First-principles data

formula & system & method & remark & result \\
\hline
interstitial N in the subsurface of Ni/Si-terminated NiSi(111) & axes b < a < c, the most weakly bound atom of an adsorbed layer of 5.2 N atoms/nm² (4 per cell), with the others left on the surface, most stable site up to 2.15 Å deep & rev-vdW-DF2 & the layer reconstructs the surface, and other reconstructions may be lower & height of the nitrogen atom over the uppermost atoms of the pristine surface -1.37 angstrom; r(N–nearest Si) 1.74 angstrom; r(N–nearest Ni) 1.89 angstrom; r(N···N) to the closest other N in the layer 2.93 angstrom; Bader charge of the nitrogen atom -2.08 e \\
N* on Ru(0001) & lowest-energy site at a coverage of 1.7 N/nm² & rev-vdW-DF2 & - & height of the nitrogen atom over the uppermost atoms of the pristine surface 1.06 angstrom; r(N–nearest Ru) 1.92 angstrom; Bader charge of the nitrogen atom -0.83 e \\
transition state for diffusion of N into the Si-terminated C54-TiSi2(111) surface & axes a < b < c, 1.5 N atoms/nm², between its most stable site on the surface and that up to 2.15 Å deep & rev-vdW-DF2 & the clean surface is partly reconstructed & height of the nitrogen atom over the uppermost atoms of the pristine surface -0.15 angstrom; r(N–nearest Si) 1.77 angstrom; r(N–nearest Ti) 1.97 angstrom; Bader charge of the nitrogen atom -1.62 e \\
N in place of one Mo atom 4.6 Å below the Mo(100) surface & N relaxes off the site & rev-vdW-DF2 & - & height of the nitrogen atom over the uppermost atoms of the pristine surface -3.09 angstrom; off-site displacement of N 1.51 angstrom; r(N–nearest Mo) 2.07 angstrom; Bader charge of the nitrogen atom -1.33 e; Δr_max (host atoms) 0.42 angstrom \\
Rh(111) with N at the transition state for inward diffusion & θ_N = 10.6 nm⁻² (6 atoms/cell), least-bound adatom between its lowest on-surface minimum and its lowest subsurface minimum at depth ≤ 2.15 Å, rest of the adlayer still adsorbed & rev-vdW-DF2 & the saddle leads to a state with a displaced host atom & height of the nitrogen atom over the uppermost atoms of the pristine surface 0.28 angstrom; r(N–nearest Rh) 1.86 angstrom; r(N···N) to the closest other N in the layer 2.51 angstrom; Bader charge of the nitrogen atom -0.71 e \\
interstitial N atom beneath the ZrSi₂(021) surface with Si termination & axes c < a < b, 1.6 N atoms/nm², most stable site 2.58 to 5.16 Å deep & rev-vdW-DF2 & - & height of the nitrogen atom over the uppermost atoms of the pristine surface -3.95 angstrom; r(N–nearest Si) 1.73 angstrom; r(N–nearest Zr) 2.13 angstrom; Bader charge of the nitrogen atom -2.05 e \\
substitutional N atom in the top layer of Pt(111) & relaxed N position: off-site & rev-vdW-DF2 & metastable, as a structure with a displaced host atom lies lower & height of the nitrogen atom over the uppermost atoms of the pristine surface 1.11 angstrom; off-site displacement of N 2.22 angstrom; r(N–nearest Pt) 1.84 angstrom; Bader charge of the nitrogen atom -0.47 e; Δr_max (host atoms) 0.19 angstrom \\
N in place of one Ta atom 0.6 Å below the N-terminated ε-TaN(10-11) surface & relaxed N position: off-site & rev-vdW-DF2 & metastable, as the impurity lies over 1 eV lower away from the site & height of the nitrogen atom over the uppermost atoms of the pristine surface 0.56 angstrom; off-site displacement of N 2.07 angstrom; r(N–N) to the nearest neighbouring N atom 1.25 angstrom; Bader charge of the nitrogen atom -0.41 e; Δr_max (host atoms) 0.21 angstrom \\
N in place of one Ta atom 2.2 Å below the Ta(110) surface & N relaxes off the site & rev-vdW-DF2 & metastable, as a structure with a displaced host atom lies over 1 eV lower & height of the nitrogen atom over the uppermost atoms of the pristine surface -1.21 angstrom; off-site displacement of N 1.58 angstrom; r(N–nearest Ta) 2.08 angstrom; Bader charge of the nitrogen atom -1.59 e; Δr_max (host atoms) 0.46 angstrom \\
transition state for diffusion of N into the Si-terminated MnP-type RhSi(011) surface & axes b < a < c, 1.3 N atoms/nm², between its most stable site up to 2.15 Å deep and that 2.15 to 4.3 Å deep & rev-vdW-DF2 & a whole plane shifted sideways, so it may depend on the slab's size & height of the nitrogen atom over the uppermost atoms of the pristine surface -4.91 angstrom; r(N–nearest Si) 1.72 angstrom; r(N–nearest Rh) 2.04 angstrom; Bader charge of the nitrogen atom -1.60 e \\
transition state for diffusion of N into the Al-terminated θ-CuAl2(001) surface & the most weakly bound atom of an adsorbed layer of 9.6 N atoms/nm² (7 per cell), with the others left on the surface, between its most stable site up to 2.15 Å deep and that 2.15 to 4.3 Å deep & rev-vdW-DF2 & the layer reconstructs the surface, and other reconstructions may be lower; a whole plane shifted sideways, so it may depend on the slab's size; the saddle leads to a state with another adatom moved & height of the nitrogen atom over the uppermost atoms of the pristine surface -0.78 angstrom; r(N–nearest Al) 1.83 angstrom; r(N–nearest Cu) 2.25 angstrom; r(N···N) to the closest other N in the layer 2.71 angstrom; Bader charge of the nitrogen atom -2.11 e \\
subsurface interstitial N under the Ir(111) surface & the most weakly bound atom of an adsorbed layer of 5.2 N atoms/nm² (3 per cell), with the others left on the surface, most stable site 2.15 to 4.3 Å deep & rev-vdW-DF2 & - & height of the nitrogen atom over the uppermost atoms of the pristine surface -3.63 angstrom; r(N–nearest Ir) 1.91 angstrom; r(N···N) to the closest other N in the layer 5.68 angstrom; Bader charge of the nitrogen atom -0.81 e \\
N in place of one Si atom 4.2 Å below the Si-terminated TaSi2(10-12) surface & N relaxes off the site & rev-vdW-DF2 & - & height of the nitrogen atom over the uppermost atoms of the pristine surface -3.16 angstrom; off-site displacement of N 1.24 angstrom; r(N–nearest Si) 1.82 angstrom; r(N–nearest Ta) 1.96 angstrom; Bader charge of the nitrogen atom -1.62 e; Δr_max (host atoms) 0.21 angstrom \\
interstitial N atom beneath the IrSi(011) surface with Si termination & axes b < a < c, 1.3 N atoms/nm², most stable site up to 2.15 Å deep & rev-vdW-DF2 & - & height of the nitrogen atom over the uppermost atoms of the pristine surface -2.48 angstrom; r(N–nearest Si) 1.73 angstrom; r(N–nearest Ir) 2.02 angstrom; Bader charge of the nitrogen atom -1.25 e \\
substitutional N atom in the top layer of Cu(110) & relaxed N position: off-site & rev-vdW-DF2 & - & height of the nitrogen atom over the uppermost atoms of the pristine surface -0.73 angstrom; off-site displacement of N 1.27 angstrom; r(N–nearest Cu) 1.88 angstrom; Bader charge of the nitrogen atom -1.00 e; Δr_max (host atoms) 0.21 angstrom \\
N_Al defect 4.9 Å beneath the Al/Sc-terminated (111) surface of Al₃Sc & relaxed N position: off-site & rev-vdW-DF2 & - & height of the nitrogen atom over the uppermost atoms of the pristine surface -3.60 angstrom; off-site displacement of N 2.25 angstrom; r(N–nearest Al) 1.95 angstrom; r(N–nearest Sc) 2.10 angstrom; Bader charge of the nitrogen atom -2.30 e; Δr_max (host atoms) 0.19 angstrom \\
N_Ni in NiSi₂(111) (Si-terminated, site depth 3.8 Å) & relaxed N position: off-site & rev-vdW-DF2 & a whole plane shifted sideways, so it may depend on the slab's size & height of the nitrogen atom over the uppermost atoms of the pristine surface -4.09 angstrom; off-site displacement of N 1.60 angstrom; r(N–nearest Si) 1.74 angstrom; Bader charge of the nitrogen atom -2.21 e; Δr_max (host atoms) 0.66 angstrom \\
N in place of one Si atom in the top plane of the Si-terminated hexagonal MoSi2(10-11) surface & relaxed N position: off-site & rev-vdW-DF2 & - & height of the nitrogen atom over the uppermost atoms of the pristine surface -0.35 angstrom; off-site displacement of N 1.59 angstrom; r(N–nearest Si) 1.80 angstrom; r(N–nearest Mo) 2.09 angstrom; Bader charge of the nitrogen atom -1.86 e; Δr_max (host atoms) 0.37 angstrom \\
atomic N on the ferromagnetic Co(0001) surface & lowest-energy site at a coverage of 2.1 N/nm² & rev-vdW-DF2 & - & height of the nitrogen atom over the uppermost atoms of the pristine surface 1.01 angstrom; r(N–nearest Co) 1.76 angstrom; Bader charge of the nitrogen atom -0.80 e; change in the slab's magnetic moment -2.0 μB \\
W(110) with N at the transition state for inward diffusion & between the most favorable on-surface site and the most favorable site in the first 2.15 Å below the surface, 1.8 N atoms/nm² & rev-vdW-DF2 & - & height of the nitrogen atom over the uppermost atoms of the pristine surface -0.42 angstrom; r(N–nearest W) 1.95 angstrom; Bader charge of the nitrogen atom -1.42 e \\
N_Al in the surface plane of γ-TiAl(110) (Al termination) & (hkl) based on the 4-atom cell, N displaced from the site after relaxation & rev-vdW-DF2 & - & height of the nitrogen atom over the uppermost atoms of the pristine surface -0.99 angstrom; off-site displacement of N 0.99 angstrom; r(N–nearest Al) 1.97 angstrom; r(N–nearest Ti) 2.13 angstrom; Bader charge of the nitrogen atom -1.81 e; Δr_max (host atoms) 0.39 angstrom \\
N_Ti in Ti₅Si₃(0001) (Si/Ti-terminated, site depth 1.1 Å) & relaxed N position: off-site & rev-vdW-DF2 & not fully relaxed; a whole plane shifted sideways, so it may depend on the slab's size & height of the nitrogen atom over the uppermost atoms of the pristine surface 0.63 angstrom; off-site displacement of N 2.17 angstrom; r(N–nearest Si) 1.83 angstrom; r(N–nearest Ti) 1.90 angstrom; Bader charge of the nitrogen atom -1.65 e; Δr_max (host atoms) 1.03 angstrom \\
N_Co defect 0.1 Å beneath the Co/Si-terminated (100) surface of CoSi & relaxed N position: off-site & rev-vdW-DF2 & - & height of the nitrogen atom over the uppermost atoms of the pristine surface 0.46 angstrom; off-site displacement of N 2.29 angstrom; r(N–nearest Si) 1.70 angstrom; r(N–nearest Co) 2.06 angstrom; Bader charge of the nitrogen atom -1.88 e; Δr_max (host atoms) 0.24 angstrom \\
single N dopant replacing a host atom 2.4 Å under the Al(111) surface & relaxed N position: off-site & rev-vdW-DF2 & metastable, as a structure with a displaced host atom lies lower & height of the nitrogen atom over the uppermost atoms of the pristine surface -1.07 angstrom; off-site displacement of N 2.34 angstrom; r(N–nearest Al) 1.98 angstrom; Bader charge of the nitrogen atom -2.61 e; Δr_max (host atoms) 0.28 angstrom \\
N in place of one Ti atom in the top plane of the Ti(0001) surface & N relaxes off the site & rev-vdW-DF2 & magnetic, but relaxed without spin & height of the nitrogen atom over the uppermost atoms of the pristine surface -0.93 angstrom; off-site displacement of N 1.89 angstrom; r(N–nearest Ti) 1.99 angstrom; Bader charge of the nitrogen atom -1.70 e; Δr_max (host atoms) 0.21 angstrom \\
N in-diffusion saddle point for the Al termination of RuAl(100) & between the most favorable on-surface site and the most favorable site in the first 2.15 Å below the surface, 1.4 N atoms/nm² & rev-vdW-DF2 & - & height of the nitrogen atom over the uppermost atoms of the pristine surface -0.12 angstrom; r(N–nearest Al) 1.83 angstrom; r(N–nearest Ru) 1.94 angstrom; Bader charge of the nitrogen atom -1.35 e \\